DFT results

Zr₂Se (zirconium selenide) (space group P6₃/mmc) by r2SCAN -> ρ 6.60 g/cc, ΔE vs. competing phases 41 meV/atom, E_coh 5.65 eV per atom, density of states at the Fermi energy 0.47 per eV per atom
Cu₂CdSnTe₂S₂(111) surface (space group C2) by r2SCAN+rVV10 (remark: may be polar) -> surface energy γ 0.52 J/m²